Computed values

[RPBE//rev-vdW-DF2] the reaction Mo((CH3)3CN)2Cl2(g) + 4 (CH3)3CNH2(g) → Mo(s) + 6 HCN(g) + 18 CH3(g) + 2 HCl(g) (remark: this method missed its lab check, putting depositions too far uphill): ZPE-uncorrected reaction energy (electronic energies only) = 41.75 eV, Gibbs free energy of reaction at 200 °C and 1 bar partial pressure of each gas = 21.99 eV, Gibbs free energy of reaction at 300 °C and 1 bar partial pressure of each gas = 18.57 eV, Gibbs free energy of reaction at 400 °C and 1 bar partial pressure of each gas = 15.16 eV
[ωB97M-V//r²SCAN+rVV10] amorphous HfO2 surface with an OH density of 6.7 nm⁻², reaction [C4H9S]* + HfCp2Cl2 → Cl* + [C4H9S]Hf(C5H5)2Cl (HfCp2Cl2 = dichlorobis(cyclopentadienyl)hafnium) at a full inhibitor layer of butanethiol (bound by BuSH + OH* → C4H9S* + H2O; 3.3 per nm²), less one molecule per cell,, 1.19 nm² cell (remark: not checked against measurements; one patch of a glass that a learned potential made): ΔE, separated reactants → separated products = 0.67 eV
[PBEsol ΔSCF on r²SCAN+rVV10 geometries] dried amorphous SiO2, with strained, exposed Si and 1.4 free OH per nm², C atom (bonded to H and 2 C; one of 5 alike) of intact adsorbed benzaldehyde, coverage 0.69 per nm² (remark: not checked against measurements; one small patch, and a learned potential made the glass; the surface is metastable, as it has a lower form; at best metastable, as a reacted form is lower; less sure, as electrons probably drifted into a level that the hole pulls down): core-level C 1s binding-energy shift (relative to C bonded to H and 2 C in gaseous benzaldehyde, 1.39 and 1.39 Å from its heavy neighbours) = 0.38 eV
[r²SCAN on r²SCAN+rVV10 cells] amorphous SnO2 (remark: a learned potential made the glass): computed band gap including tail states = 1.22 eV